compound; space group; case; theory; remark; result
Ho2Cu2In; P4/mbm; (100) surface, ending in Ho over Cu; r2SCAN; -; surface energy 1.43 J/m2
Sc2SiSe; Cmcm; -; r2SCAN; -; "nearest neighbours (Si–Si) 2.52 Å; nearest neighbours (Sc–Se) 2.70 Å; nearest neighbours (Sc–Si) 2.72 Å"
beta-silicon nitride; P63/m; oxygen interstitial; r2SCAN; the host may rearrange around O_i(-2); metastable transition level above valence band (-1/-2) 1.82 eV
Ni3Ga (1 0 0) surface; Pm-3m; terminated by 2 Ni over NiGa and, on the other side, terminated by NiGa over 2 Ni; r2SCAN; -; "mean surface energy 2.21 J/m²; mean tensile surface stress averaged over directions 1.9 N/m"
Ba2Cu2O5 (0 1 1) surface; Pna21; terminated by Ba over O; r2SCAN; -; "mean surface energy 0.66 J/m²; mean tensile surface stress averaged over directions 0.6 N/m"
hafnia; Pca21; fluorine-silicon pair (F_O–Si_Hf); PBE0; -; "binding energy (positive if they attract) (F_O(+1) + Si_Hf(0) → F_O–Si_Hf(+1)) 0.78 eV; binding energy (positive if they attract) (F_O(+1) + Si_Hf(-2) → F_O–Si_Hf(-1)) 0.78 eV"
lanthanum metaborate; C2/c; boron-site beryllium, site 4e, (x, y, z) = (0, 0.78, 0.25), μ limit with the lowest defect E_form; r2SCAN with HSE06 band edges; further charges may be stable; formation energy with Fermi level in mid gap -1.04 eV
CaIr2Ge2 (1 0 1) surface; I4/mmm; terminated by Ge over Ir; r2SCAN; -; outer atoms move out from slab middle (Ge) 0.29 Å
tetragonal germania; -; fluorine-vacancy pair (F_O–V_O); r2SCAN; at or just beyond a band edge in HSE06; transition level above valence band (0/-1) 2.96 eV
Ag2SbBS4; Pmn21; (110) surface, ending in Sb over S, from the bulk band edges; HSE06; -; ionization energy 5.66 eV
sillimanite (Al2SiO5); -; oxygen-site chlorine, Wyckoff 4c, x = 0.0, y = 0.25, z = 0.52, in the chemical potential limit that most favors the defect; r2SCAN with HSE06 band edges; -; "formation energy with Fermi level at valence band top (charge +1) -3.05 eV; formation energy with Fermi level at valence band top (charge -1) 7.79 eV"
BiNiTeO6; P-31c; -; r2SCAN; -; sizes of spin moments (with spin-orbit coupling, Ni) 0.89 μB
BaAs3 (1 1 0) surface; C2/m; terminated by As over As and, on the other side, terminated by Ba over As; r2SCAN+rVV10; -; "mean surface energy 0.71 J/m²; mean tensile surface stress averaged over directions 0.4 N/m"
CuC3NH4I; P-1; nitrogen-site oxygen; r2SCAN+rVV10 with HSE06 band edges; further charges may be stable; unpaired electrons (charge 0) 1
gallium iodate (11-20) surface; P63; terminated by half a layer of Ga over O; r2SCAN; -; surface energy 0.66 J/m2
diamond-cubic carbon; -; V_C-mediated Ga_C diffusion, q=-2, unpaired electrons: 1; RPA+ on HSE06's orbitals; "r2SCAN's barrier changed by -0.39 eV from the smaller supercell to the larger, so it may not be converged in the cell's size; r2SCAN's value in the smaller cell, where this and the later corrections are taken, differs from the larger cell's by 0.33 eV; The program warned of lost_moment; this method missed its lab check"; migration barrier (in all three dimensions) 8.61 eV